r²SCAN gives the (1-32) surface of Sc13Ru7IrPt6Si in P1 a surface formation energy of 1.90 J/m^2.
r²SCAN predicts that LaPdAsO in P4/nmm has a net magnetic moment μ of 0.00 μ_B/atom.
HSE predicts that K3SiS3 in C2/m has a calculated minimum direct band gap of 4.09 eV, a calculated density of 2.06 g/cc and a formation energy ΔEcp relative to the most competing phases of -8 meV atom⁻¹.
an optimally tuned hybrid (PBE-based) gives CdCl2 in P-3m1 an optimally tuned αSR of 40.1 % and a quadratic spread of the Wannier function used to tune the functional of 1.76 Å².
r2SCAN+rVV10 gives CdCON2H4Cl2 in P-1 a net magnetic moment μ of 0.00 μ_B/atom.
r²SCAN predicts that CaBAsO₅ in C2/c, No. 15 has an ion-clamped dielectric constant (r²SCAN) of 3.73.
HSE06, as a correction to r2SCAN+rVV10 gives the CaDy₂O₄(100) surface in Fd3̄m, No. 227 (against: CdTe) (remark: 4f levels left out) an ionization potential from the HSE06 hybrid functional of 5.95 eV and a depth of the HSE06 conduction band minimum below the vacuum level of 0.28 eV.
r²SCAN predicts that ScTiC₂ in I4₁/amd, No. 141 has an average volume per atom of 11.3 Å^3/atom.